DFT results

## HfTi$_{2}$VO$_{8}$ (space group Immm)
HISS results
net spin moment: 0.1 Bohr magnetons per atom

## (001)-oriented Ni$_{2}$PtF$_{8}$ surface (space group C2/m), 8.3 Å slab
r2SCAN results
remark: not the ground state
net spin moment: 0.4 Bohr magnetons per atom